Simulation summary

Experiment gives TiAl3 (I4/mmm) a shear modulus of 93 GPa (tI8, polycrystal, average of single-crystal constants), a Young's modulus of 215.7 GPa (D0_22), a C11 of 217.7 GPa (tetragonal, single crystal), a C12 of 57.7 GPa (tetragonal, single crystal) and a C13 of 45.5 GPa (tetragonal, single crystal). At the PBE level, D022 titanium trialuminide shows an average DOS within approximately ±0.2 eV of the Fermi level of 0.446 states/eV per atom, a Voigt–Reuss–Hill shear modulus of 87.17 GPa, an E$_{VRH}$ of 205.3 GPa, a C11 of 193.3 GPa, a C12 of 84.44 GPa and a C13 of 46.29 GPa. According to PBE, L12 Mg$_{3}$Sn has an average DOS within approximately ±0.2 eV of the Fermi level of 0.407 states/eV per atom, a Voigt–Reuss–Hill shear modulus of 23.14 GPa, an E$_{VRH}$ of 58.86 GPa, a C11 of 77.43 GPa, a C12 of 25.71 GPa and a C44 of 21.49 GPa. According to PBEsol, RhRu$_{4}$ intermetallic [#166] (in the unit cell of RhCo$_{4}$) (remark: doubtful) has an average DOS within approximately ±0.2 eV of the Fermi level of 0.826 states/eV per atom. At the PBEsol level, Ga5AsSb4 [P4/mmm] (remark: doubtful) shows an average DOS within approximately ±0.2 eV of the Fermi level of 0.447 states/eV per atom. At the PBEsol level, MnRuCo$_{2}$Pb$_{2}$ intermetallic [#164] shows an average DOS within approximately ±0.2 eV of the Fermi level of 0.549 states/eV per atom, a spin polarization near the Fermi level of 24.71 % and a highest spin magnetic moment among all atomic sites of 3.409 μ_B. At the PBEsol level, BaSrFeBiO$_{6}$ [#216] (ε$_{biax}$ = +3.6% in the (001) plane, all other strains zero) (remark: not the ground state; doubtful) shows an average DOS within approximately ±0.2 eV of the Fermi level of 0.059 states/eV per atom, a spin polarization near the Fermi level of -37.63 % and a strain energy of 31.47 meV/atom. According to SCAN, Ti$_{3}$Co$_{3}$Ge$_{2}$Si [#189] (biaxially strained by +1% in the (0001) plane) (remark: doubtful: the average over energy may be far from the value at the Fermi level itself, and can even change the other way) has an average DOS within approximately ±0.2 eV of the Fermi level of 0.529 states/eV per atom. At the LDA (VWN) level, VInAs [C2] shows an average DOS within approximately ±0.2 eV of the Fermi level of 0.629 states/eV per atom. At the PW91 level, TaNbC2 [P-6m2] (-1.6% biaxial strain in the (0001) plane) shows an average DOS within approximately ±0.2 eV of the Fermi level of 0.799 states/eV per atom, a mean Fermi velocity ⟨v$_{F}$⟩ of 3.462 10⁵ m/s, a strain energy of 12.20 meV/atom and a direction-averaged in-plane stress σ$_{ip}$ (positive for tension) of -10.17 GPa. At the PBE level, the lead zinc hydride PbZnH$_{4}$ [#123] shows an average DOS within approximately ±0.2 eV of the Fermi level of 0.156 states/eV per atom. According to PBE+SOC, Pd$_{6}$GeSi$_{2}$ [#189] has an average DOS within approximately ±0.2 eV of the Fermi level of 0.214 states/eV per atom. At the PBE level, Ti2YScO6 [P3m1] (at 3 GPa) shows an average DOS within approximately ±0.2 eV of the Fermi level of 0.408 states/eV per atom, a spin polarization near the Fermi level of 94.31 % and a highest spin magnetic moment among all atomic sites of 0.906 μ_B. At the r2SCAN level, Al2AgCu [P-6m2] shows an average DOS within approximately ±0.2 eV of the Fermi level of 0.296 states/eV per atom and a mean Fermi velocity ⟨v$_{F}$⟩ of 8.524 10⁵ m/s. As measured, TiN (Fm-3m) has a shear modulus of 173 GPa (Brillouin scattering), a Young's modulus of 350 GPa, a C11 of 625 GPa (cubic) and a C12 of 165 GPa (cubic). According to PBE, titanium nitride has an average DOS within approximately ±0.2 eV of the Fermi level of 0.421 states/eV per atom, a mean Fermi velocity ⟨v$_{F}$⟩ of 7.060 10⁵ m/s, a Voigt–Reuss–Hill shear modulus of 188.0 GPa, an E$_{VRH}$ of 460.6 GPa, a C11 of 578.4 GPa and a C12 of 128.9 GPa. At the r2SCAN level, ZrNiSi2 [Pmc21] (+1.5% biaxial strain in the (100) plane, other dimensions held) shows an average DOS within approximately ±0.2 eV of the Fermi level of 0.542 states/eV per atom, a strain energy of 7.582 meV/atom and a direction-averaged in-plane stress σ$_{ip}$ (positive for tension) of 5.359 GPa. According to LDA, purple plague (AuAl$_{2}$) [#225] (uniaxially strained by +1% along [111]) has an average DOS within approximately ±0.2 eV of the Fermi level of 0.301 states/eV per atom, a mean Fermi velocity ⟨v$_{F}$⟩ of 10.88 10⁵ m/s, a strain energy of 0.778 meV/atom and an axial stress under uniaxial loading (tensile positive) of 1.427 GPa. At the LDA level, the niobium molybdenum nitride Nb$_{2}$MoN$_{3}$ [#187] (pressure: 4 GPa) shows an average DOS within approximately ±0.2 eV of the Fermi level of 0.363 states/eV per atom. According to PBEsol, WMo2Pt6 [C2/m] (-0.8% uniaxial strain along [001]) has an average DOS within approximately ±0.2 eV of the Fermi level of 0.548 states/eV per atom, a strain energy of 1.545 meV/atom and an axial stress under uniaxial loading (tensile positive) of -4.027 GPa. According to RPBE, the platinum nickel silicide PtNi$_{3}$Si$_{4}$ [#6] (biaxially strained by +1.5% in the (001) plane) has an average DOS within approximately ±0.2 eV of the Fermi level of 0.259 states/eV per atom. According to PBEsol, MnFe3 [P2/m] has an average DOS within approximately ±0.2 eV of the Fermi level of 1.049 states/eV per atom, a mean Fermi velocity ⟨v$_{F}$⟩ of 2.568 10⁵ m/s, a spin polarization near the Fermi level of 43.74 % and a highest spin magnetic moment among all atomic sites of 2.193 μ_B. At the PBEsol level, Ti$_{6}$CoCu intermetallic [#187] shows an average DOS within approximately ±0.2 eV of the Fermi level of 1.387 states/eV per atom and a highest spin magnetic moment among all atomic sites of 0.003 μ_B. At the PBEsol level, PrBi$_{2}$O$_{4}$I [#123] (uniaxially strained by +0.5% along [100]) shows an average DOS within approximately ±0.2 eV of the Fermi level of 1.049 states/eV per atom, a spin polarization near the Fermi level of 96.99 %, a highest spin magnetic moment among all atomic sites of 1.794 μ_B, a strain energy of 0.173 meV/atom and an axial stress under uniaxial loading (tensile positive) of 0.555 GPa. According to PBEsol, BC$_{2}$As [#25] (biaxially strained by +1% in the (100) plane) has an average DOS within approximately ±0.2 eV of the Fermi level of 0.025 states/eV per atom, a strain energy of 3.545 meV/atom and a direction-averaged in-plane stress σ$_{ip}$ (positive for tension) of 6.148 GPa. According to TPSS, TaMo$_{7}$ intermetallic [#12] (pressure: 16 GPa) has an average DOS within approximately ±0.2 eV of the Fermi level of 0.529 states/eV per atom. At the PBEsol level, Cr3Si-type Nb$_{3}$Pt (biaxially strained by +3% in the (111) plane) shows an average DOS within approximately ±0.2 eV of the Fermi level of 1.195 states/eV per atom, a strain energy of 25.91 meV/atom and a direction-averaged in-plane stress σ$_{ip}$ (positive for tension) of 8.121 GPa. At the RPBE level, the lithium lead nitride LiPbN [#131] (pressure: 6 GPa) shows an average DOS within approximately ±0.2 eV of the Fermi level of 0.236 states/eV per atom. At the PBE level, the potassium thallium vanadium fluoride K$_{2}$TlVF$_{6}$ [#225] shows an average DOS within approximately ±0.2 eV of the Fermi level of 0.762 states/eV per atom, a spin polarization near the Fermi level of 100 % and a highest spin magnetic moment among all atomic sites of 1.852 μ_B. According to r2SCAN, the iridium molybdenum oxide IrMoO$_{5}$ [#38] (biaxially strained by -2.4% in the (001) plane) has an average DOS within approximately ±0.2 eV of the Fermi level of 0.229 states/eV per atom, a strain energy of 29.64 meV/atom and a direction-averaged in-plane stress σ$_{ip}$ (positive for tension) of -15.58 GPa. According to PBEsol, the hafnium zirconium chromium nitride HfZrCrN$_{3}$ [#107] has an average DOS within approximately ±0.2 eV of the Fermi level of 0.352 states/eV per atom, a spin polarization near the Fermi level of 5.76 %, a highest spin magnetic moment among all atomic sites of 2.534 μ_B, a direction-averaged ω$_{p}$ of 6.082 eV, an unscreened plasma energy in the basal plane of 7.007 eV and a bare c-axis plasma frequency ω$_{p}$,c of 3.576 eV. At the PBE level, NbSi$_{2}$O$_{6}$ [#21] shows an average DOS within approximately ±0.2 eV of the Fermi level of 0.299 states/eV per atom, a Voigt–Reuss–Hill shear modulus of 22.85 GPa and an E$_{VRH}$ of 62.97 GPa. According to PW91, CoNi$_{2}$Cu$_{3}$Sn$_{2}$ intermetallic [#6] (uniaxially strained by -3% along [100]) has an average DOS within approximately ±0.2 eV of the Fermi level of 0.605 states/eV per atom. According to AM05, PtAg [P-6m2] (+2.25% uniaxial strain along [0001], other dimensions held) has an average DOS within approximately ±0.2 eV of the Fermi level of 0.394 states/eV per atom, a mean Fermi velocity ⟨v$_{F}$⟩ of 8.712 10⁵ m/s, a strain energy of 6.894 meV/atom and an axial stress under uniaxial loading (tensile positive) of 6.206 GPa.